When TiHf2NbO8 (Cmm2) is calculated with r²SCAN, the net moment is 0.08 μB/atom.